Simulation summary

cubic NiHg (Pm-3m) (-0.75% (001) biaxial strain) was studied in r²SCAN, where its DOS near E_F (about ±0.2 eV) equals 0.593 states/eV per atom, its Fermi-surface average of v_F equals 5.649 10⁵ m/s, its E_strain equals 0.118 meV per atom and its mean in-plane stress σ_∥ (positive = tensile) equals -0.247 GPa.
TiTa2C3 (Immm) (on the lattice of HfTa2C3) was studied in HSE, where its DOS near E_F (about ±0.2 eV) equals 0.264 states/eV per atom.
Within HSE, tetragonal AlMnRh2 (P4/mmm) is found to have a DOS near E_F (about ±0.2 eV) of 0.233 states/eV per atom, a spin polarization around the Fermi energy of 0.00 % and a max. atomic spin moment m_s of 4.242 μB.
tetragonal Al2PtNi (P4/mmm) was studied in rVV10, where its DOS near E_F (about ±0.2 eV) equals 0.437 states/eV per atom and its Fermi-surface average of v_F equals 6.403 10⁵ m/s.
Within v2-sregTM, trigonal PtHfSSe3 (P3m1) (pressure: 6 GPa) is found to have a DOS near E_F (about ±0.2 eV) of 0.143 states/eV per atom.
Within r²SCAN, Mg4CuAl (I422) is found to have a DOS near E_F (about ±0.2 eV) of 0.374 states/eV per atom, an intraband plasma frequency ω_p (isotropic average) of 6.317 eV, a Drude ħω_p (ab-plane component) of 6.478 eV, a Drude plasma energy ħω_p along the c axis of 5.984 eV, a direction-averaged ρλ of 11.29 10⁻¹⁶ Ω m² and an ab-plane ρ × λ of 10.71 10⁻¹⁶ Ω m².
hexagonal InIr5 (P-62m) was studied in OFR2, where its DOS near E_F (about ±0.2 eV) equals 0.922 states/eV per atom.
Within r²SCAN, cubic MoVNb2 (Fm-3m) is found to have a DOS near E_F (about ±0.2 eV) of 1.250 states/eV per atom, a Fermi-surface average of v_F of 4.962 10⁵ m/s, an intraband plasma frequency ω_p (isotropic average) of 7.989 eV and a direction-averaged ρλ of 4.711 10⁻¹⁶ Ω m².